DFT results

1. Th3Al2 [P4/mbm], +1.5% biaxial strain in the (001) plane: DFT (PBEsol) near-Fermi-level density of states (DOS, window half-width ≈ 0.2 eV) 1.159 states/eV per atom, energy difference ΔE with respect to the unstrained lattice 4.702 meV per atom, mean biaxial stress (tension positive) 1.952 GPa
2. HfCo3Al2 [P6/mmm]: DFT (PBE) near-Fermi-level density of states (DOS, window half-width ≈ 0.2 eV) 0.833 states/eV per atom, near-EF spin polarization -35.83 %, largest local spin magnetic moment μ_spin 0.247 μ_B
3. simple cubic bismuth, at p = 1 GPa: LDA+SOC near-Fermi-level density of states (DOS, window half-width ≈ 0.2 eV) 0.589 states/eV per atom, ⟨vF⟩ 12.38 10⁵ m/s
4. TiNb2MoN4 [P2/m]: PW91 near-Fermi-level density of states (DOS, window half-width ≈ 0.2 eV) 0.278 states/eV per atom
5. CoPdGe [P4/nmm], at the lattice parameters of TiPdGe: WC near-Fermi-level density of states (DOS, window half-width ≈ 0.2 eV) 1.072 states/eV per atom, near-EF spin polarization -71.80 %, largest local spin magnetic moment μ_spin 0.776 μ_B
6. Ni2InAl3 [Fmm2]: DFT (PBEsol) near-Fermi-level density of states (DOS, window half-width ≈ 0.2 eV) 0.435 states/eV per atom
7. MoWP2I2 [P-6m2], at 4 GPa: DFT-LDA near-Fermi-level density of states (DOS, window half-width ≈ 0.2 eV) 0.590 states/eV per atom
8. CoCu2 [I4/mmm]: revPBE near-Fermi-level density of states (DOS, window half-width ≈ 0.2 eV) 0.797 states/eV per atom, ⟨vF⟩ 3.620 10⁵ m/s, near-EF spin polarization -61.19 %, largest local spin magnetic moment μ_spin 1.702 μ_B
9. ReSSe, 2D form: r2SCAN meta-GGA near-Fermi-level density of states (DOS, window half-width ≈ 0.2 eV) 1.102 states/eV per atom
10. In2B3PSb4 [R3m]: DFT (PBE) near-Fermi-level density of states (DOS, window half-width ≈ 0.2 eV) 0.351 states/eV per atom
11. CaGe [Cmcm]: PBE+SOC near-Fermi-level density of states (DOS, window half-width ≈ 0.2 eV) 0.432 states/eV per atom, ⟨vF⟩ 4.208 10⁵ m/s
12. NbW [R-3m]: DFT (PBEsol) near-Fermi-level density of states (DOS, window half-width ≈ 0.2 eV) 1.163 states/eV per atom, ⟨vF⟩ 4.931 10⁵ m/s
13. L12 VRh3, +1.6% [001] uniaxial strain: LAK near-Fermi-level density of states (DOS, window half-width ≈ 0.2 eV) 0.538 states/eV per atom, ⟨vF⟩ 5.177 10⁵ m/s
14. orthorhombic nickel monosilicide [Pnma], +0.5% [010] uniaxial strain: MS2 near-Fermi-level density of states (DOS, window half-width ≈ 0.2 eV) 0.243 states/eV per atom
15. In2AlSb3 [P-3m1]: LDA (VWN) near-Fermi-level density of states (DOS, window half-width ≈ 0.2 eV) 0.582 states/eV per atom
16. Ni2GeSi [Pmn2_1], +2% [100] uniaxial strain: WC near-Fermi-level density of states (DOS, window half-width ≈ 0.2 eV) 0.278 states/eV per atom
17. NbRh [Pmma], +3% shear strain between [010] and [100]: DFT (PBEsol) near-Fermi-level density of states (DOS, window half-width ≈ 0.2 eV) 1.020 states/eV per atom, ⟨vF⟩ 3.986 10⁵ m/s, energy difference ΔE with respect to the unstrained lattice 2.779 meV per atom, shearing stress (τ) 2.016 GPa
18. Ti5NiBSi2 [Amm2], -1% biaxial strain in the (001) plane: DFT (PBE) near-Fermi-level density of states (DOS, window half-width ≈ 0.2 eV) 0.926 states/eV per atom
19. In3AlP3Bi [Amm2]: DFT (PBE) near-Fermi-level density of states (DOS, window half-width ≈ 0.2 eV) 0.201 states/eV per atom
20. chromium niobate [Cmmm], +2.25% uniaxial deformation along [010], cell otherwise fixed: revPBE near-Fermi-level density of states (DOS, window half-width ≈ 0.2 eV) 0.149 states/eV per atom, near-EF spin polarization 97.02 %, largest local spin magnetic moment μ_spin 2.799 μ_B
21. HfNb2N3 [I4/mmm]: r2SCAN meta-GGA near-Fermi-level density of states (DOS, window half-width ≈ 0.2 eV) 0.276 states/eV per atom
22. Hf6NiSb2 [P-62m]: rev-vdW-DF2 near-Fermi-level density of states (DOS, window half-width ≈ 0.2 eV) 0.592 states/eV per atom
23. RhPt [R-3m], +1.6% (0001) biaxial strain: DFT (PBE) near-Fermi-level density of states (DOS, window half-width ≈ 0.2 eV) 1.775 states/eV per atom, ⟨vF⟩ 4.063 10⁵ m/s, mean biaxial stress (tension positive) 6.637 GPa
24. potassium hexachlorotungstate(IV) [Fm-3m], +0.5% (001) biaxial strain: r2SCAN meta-GGA near-Fermi-level density of states (DOS, window half-width ≈ 0.2 eV) 1.157 states/eV per atom, energy difference ΔE with respect to the unstrained lattice 0.063 meV per atom, mean biaxial stress (tension positive) 0.111 GPa
25. zirconium ditelluride [P-3m1]: PBE+D3(BJ) near-Fermi-level density of states (DOS, window half-width ≈ 0.2 eV) 0.337 states/eV per atom, ⟨vF⟩ 5.331 10⁵ m/s
26. beta-MoGe2 [I4/mmm], +0.5% biaxial strain in the (001) plane: DFT-LDA near-Fermi-level density of states (DOS, window half-width ≈ 0.2 eV) 0.245 states/eV per atom, ⟨vF⟩ 3.961 10⁵ m/s
27. Ti4C3N [Pm-3m], +1.5% [001] uniaxial strain: DFT (PBE) near-Fermi-level density of states (DOS, window half-width ≈ 0.2 eV) 0.222 states/eV per atom
28. LaFe2Ge2 [I4/mmm], at the lattice parameters of LaFe2Si2: DFT (PBEsol) near-Fermi-level density of states (DOS, window half-width ≈ 0.2 eV) 0.814 states/eV per atom
29. CuAl2-type In2Cu [I4/mcm]: rev-vdW-DF2 near-Fermi-level density of states (DOS, window half-width ≈ 0.2 eV) 0.364 states/eV per atom
30. SnMoO4F2 [Pmmm], at p = 4 GPa: DFT (PBE) near-Fermi-level density of states (DOS, window half-width ≈ 0.2 eV) 0.235 states/eV per atom
31. IrSi2 [Fm-3m], -1.2% uniaxial strain along [001]: DFT (PBEsol) near-Fermi-level density of states (DOS, window half-width ≈ 0.2 eV) 0.342 states/eV per atom, ⟨vF⟩ 8.141 10⁵ m/s, energy difference ΔE with respect to the unstrained lattice 0.016 meV per atom, stress along the uniaxial loading direction (positive for tension) -0.258 GPa
32. Ti2NbTaSi4 [Pmmm], +0.8% (010) biaxial strain: DFT (PBEsol) (remark: doubtful: the k-mesh, or the interpolation on it, may be too coarse) near-Fermi-level density of states (DOS, window half-width ≈ 0.2 eV) 0.546 states/eV per atom